Calculated properties

rev-vdW-DF2 run on MoI₃ on Si-terminated Mo₅Si₃(110) (remark: this method missed its lab check on binding energies) finished: harmonic ΔG_ads at 200 °C, 10 Pa = -4.33 eV, harmonic ΔG_ads at 300 °C, 10 Pa = -4.02 eV, harmonic ΔG_ads at 400 °C, 10 Pa = -3.71 eV
rev-vdW-DF2 run on W₅Si₃ (pentatungsten trisilicide) (I4/mcm) (remark: not checked against measurements) finished: ΔGf(200 °C), harmonic approximation = -0.147 eV per atom, ΔGf(300 °C), harmonic approximation = -0.149 eV per atom, ΔGf(400 °C), harmonic approximation = -0.151 eV per atom
HSE06 hybrid DFT run on hydrogen at an interstitial site near the junction of orthorhombic-phase Hf₀.₅Zr₀.₅O₂(100) and amorphous Al₂O₃, distance to interface 2 = 2.5 Å, in a-Al₂O₃, CN(O) = 1 at q = +1, CN(Al) = 2 at q = -1 (remark: one site in one model; one charge is only metastable; this method missed its lab check) finished: position of the +1/0 level above the valence-band top of orthorhombic Hf₀.₅Zr₀.₅O₂ = 6.07 eV, transition level below conduction band of orthorhombic Hf0.5Zr0.5O2 (+1/0) = -0.50 eV, Fermi level above the amorphous Al₂O₃ VBM at which charge states +1 and 0 have equal formation energy = 5.68 eV, energy from the +1/0 transition level up to the amorphous Al₂O₃ CBM = -0.25 eV
CCSD(T)//ωB97X-D3(BJ) run on gaseous AlH2(OH2), name: aquadihydridoaluminium (remark: not checked against measurements) finished: first vertical ionization energy = 6.71 eV, adiabatic IE = 5.58 eV, EA (adiabatic, anion made up of loosely associated fragments) = 0.96 eV, VDE (anion optimizes to a loose complex of fragments) = 1.91 eV
r2SCAN+rVV10 run on single Sb atom on free-standing ML 1H-MoTe₂ with one empty Te column, at the relaxed adatom position finished: Bader partial charge of antimony = -0.09 e, Hirshfeld spin moment of Sb = 0.14 μB, total magnetic moment = 1 μB, shortest antimony–molybdenum distance = 2.74 angstrom
DD-PBE0 on r2SCAN geometries run on interstitial Sc atom in amorphous hydrogenated silicon carbonitride, a-SiCN:H, containing 39 at.% H, Fermi level in the centre of the gap (remark: not checked against measurements; the glass is a bond-switching model) finished: minimum-energy charge state q = 1 e
transition-state theory on ωB97M-V//r2SCAN+rVV10 run on a-Si₃N₄ surface bearing 4.3 NH₂ groups and 4.3 NH groups per nm², reaction C5H7O2* + H2O → Hacac + OH* at a full inhibitor layer of acetylacetone (enol) (bound by Hacac + NH2* → C5H7O2* + NH3; 3.4 per nm²), 1.16 nm² periodic slab, gas held at 10 Pa (remark: r2SCAN+rVV10 missed its lab check on layers' densities and losses; a higher saddle may lie on the way; its edge-sharing tetrahedra may be unusually reactive; one patch of a glass that a learned potential made; the slab has a lower form) finished: Arrhenius parameter Ea for the rate constant from the adsorbed state at 250 °C = 0.99 eV, base-10 logarithm of the unimolecular rate constant from the adsorbed state in s⁻¹ at 250 °C = 1.3, log10 of the rate constant of the reverse reaction in s⁻¹ at 250 °C = -1.9, log10 of the reaction probability at 250 °C = -11.9
a collision-limit estimate on CCSD(T)//PBE0-D3(BJ) run on the gas-phase reaction Ir(C5Me5)(C2H4)2 → Ir(C2H4)2 + C5Me5 (remark: not checked against measurements) finished: maximum possible log10 k∞ at 200 °C, k∞ in s⁻¹ = -21.1, maximum possible log10 k∞ at 300 °C, k∞ in s⁻¹ = -13.8, maximum possible log10 k∞ at 400 °C, k∞ in s⁻¹ = -8.6
r2SCAN meta-GGA run on indium zinc oxide (amorphous, 1 In per 1 Zn), Zn atom (bonded to 4 O; 3.51 Å from the defect) at interstitial H (charge -1; as H on metal; nearest metals Zn at 1.7 Å, In at 1.8 Å, In at 3.1 Å, Zn at 3.1 Å and In at 3.3 Å) (remark: not checked against measurements; a learned potential made the glass; usually not the lowest form at this charge; includes a lasting rearrangement of the glass; without the cell's charged background, about 0.2 eV higher per unit of positive charge; with the core hole its sign may differ) finished: Zn 1s binding energy shift without final-state effects, relative to the Zn average in the defect-free film = 0.04 eV, Zn 1s binding energy shift without final-state effects, relative to the same atom in the absence of the defect = -0.05 eV
PBE0-D3(BJ)//ωB97X-D3(BJ) run on gas-phase dissociative electron attachment e⁻ + Mo(NtBu)2Br2 → Mo(NtBu)Br2 + NtBu⁻ (remark: not checked against measurements; the double hybrid and the other functionals disagree) finished: thermochemical threshold at 0 K = 4.10 eV
r2SCAN meta-GGA run on In-Ga-Zn oxide (amorphous, 3:1:2 metal atomic ratio), In atom (bonded to 5 O; 2.66 Å from the defect) at interstitial H (charge -1; as a hydroxyl; nearest metals Ga at 2.4 Å, In at 2.6 Å, In at 2.7 Å, Zn at 3.3 Å and In at 3.6 Å) (remark: not checked against measurements; a learned potential made the glass; it may ionize in a larger cell; metals trap two of the electrons, and in HSE06 such forms are almost never as stable as charge +1; without the cell's charged background, about 0.2 eV higher per unit of positive charge; with the core hole its sign may differ) finished: In 1s binding energy shift without final-state effects, relative to the In average in the defect-free film = -0.06 eV, In 1s binding energy shift without final-state effects, relative to the same atom in the absence of the defect = -0.21 eV
HSE06 on r2SCAN geometries run on amorphous InGaZnO₄, Ga atom (bonded to 4 O; 3.74 Å from the defect) at an O vacancy holding two H (charge 0; as two H on metals; the missing O was bonded to 3 In and 1 Zn; nearest metals In at 1.8 Å, Zn at 2.0 Å, In at 2.2 Å, In at 2.6 Å and Ga at 3.5 Å) (remark: such values missed their lab check; a learned potential made the glass; includes a lasting rearrangement of the glass) finished: gallium-71 quadrupolar coupling C_Q = -26.5 MHz